rutile GeO₂ (space group P4₂/mnm), Os dopant on a Ge site, spin magnetic moments of 3 and 2 μB in charge states +1 and 0, respectively by HISS (remark: the spin is unsure) -> mass-weighted displacement ΔQ between the charge states (+1/0) 1.00 amu^½ Å, largest displacement of an atom between the charge states (+1/0) 0.05 Å
bixbyite In₂O₃, C dopant on an O site paired with a H interstitial, spin magnetic moments of 1 and 0 μB in charge states +2 and +1, respectively by HISS (remark: it has rearranged away from the named sites; one charge is never the lowest (negative U)) -> mass-weighted displacement ΔQ between the charge states (+2/+1) 2.74 amu^½ Å, largest displacement of an atom between the charge states (+2/+1) 0.20 Å
interstitial O near the interface of amorphous Al2O3 on amorphous In3GaZn2O8, 2.5 Å into the amorphous In3GaZn2O8 from interface 2, bonded to 1 Ga + 2 In + 1 Zn at charge +1, bonded to 3 In + 1 Zn at charge -2 by HSE06 hybrid DFT (remark: one site in one model; the glass itself may hold the carrier; this method missed its lab check; includes rebonding) -> mass-weighted displacement ΔQ between the charge states (0/-2) 20.3 amu^½ Å
4H-CSi, N dopant on a C site paired with an O dopant on a C site, h-site C next to h-site C, N↑ − N↓ equivalent to 0 μB with defect charge +3 and 1 μB with defect charge +2 by DD-r²SCAN (remark: the pair isn't bound at some charges) -> mass-weighted displacement ΔQ between the charge states (+3/+2) 3.10 amu^½ Å, largest displacement of an atom between the charge states (+3/+2) 0.61 Å
α-quartz O₂Si (space group P3₂21), Mg dopant on a Si site paired with an O vacancy, M_tot = 1 μ_B at q = -1, M_tot = 0 μ_B at q = -2, metastable state at q = -2 by r2SCAN meta-GGA -> mass-weighted displacement ΔQ between the charge states (-1/-2) 2.91 amu^½ Å, largest displacement of an atom between the charge states (-1/-2) 0.36 Å
rhombohedral perovskite AlLaO₃, Mn dopant on an Al site, spin magnetic moments of 3 and 4 μB in charge states +1 and 0, respectively by HSE06 hybrid DFT -> mass-weighted displacement ΔQ between the charge states (+1/0) 3.02 amu^½ Å, largest displacement of an atom between the charge states (+1/0) 0.19 Å
CuAu-I ordered InGaAs2 (space group P-4m2), Pd on Ga's site, net spin 1 μB at charge 0 and 0 μB at charge -1 by HISS -> mass-weighted displacement ΔQ between the charge states (0/-1) 4.06 amu^½ Å, largest displacement of an atom between the charge states (0/-1) 0.25 Å
sinoite (N₂OSi₂), O-on-N antisite, spin magnetic moments of 1 and 0 μB in charge states -2 and -3, respectively by HISS (remark: one charge is never the lowest (negative U)) -> mass-weighted displacement ΔQ between the charge states (-2/-3) 4.86 amu^½ Å, largest displacement of an atom between the charge states (-2/-3) 0.70 Å
baddeleyite (O₂Zr), C interstitial, M_tot = 1 μ_B at q = -3, M_tot = 0 μ_B at q = -4, metastable state at q = -3 by DD-r²SCAN (remark: one charge is never the lowest (negative U); the same atoms are lower as another defect) -> mass-weighted displacement ΔQ between the charge states (-3/-4) 6.06 amu^½ Å, largest displacement of an atom between the charge states (-3/-4) 0.48 Å
monoclinic HfO₂ (space group P2₁/c), C dopant on an O site paired with a La dopant on a Hf site, O site, CN = 3 (Hf), d_avg = 2.08 Å, M = 1 μB (q = +2), 2 μB (q = +1), metastable at q = +1 by DD-r²SCAN (remark: it has rearranged away from the named sites; one charge is never the lowest (negative U)) -> mass-weighted displacement ΔQ between the charge states (+2/+1) 2.88 amu^½ Å, largest displacement of an atom between the charge states (+2/+1) 0.19 Å
near-interface H interstitial in GeO₂/Ge(001), 0.3 Å inside a-GeO₂ from interface 2, O coordination number 1 (q = +1) and 1 (q = -1) by HSE06 hybrid DFT (remark: one site in one model; includes a wider rearrangement of the stack; the H stays a proton, with its electrons on the stack's own atoms; this method missed its lab check; includes rebonding) -> mass-weighted displacement ΔQ between the charge states (+1/-1) 17.2 amu^½ Å
AlN, C dopant on an Al site, spin magnetic moments of 1 and 0 μB in charge states +2 and +1, respectively by r2SCAN meta-GGA (remark: one charge would lose its carrier to a band) -> mass-weighted displacement ΔQ between the charge states (+2/+1) 3.67 amu^½ Å, largest displacement of an atom between the charge states (+2/+1) 0.62 Å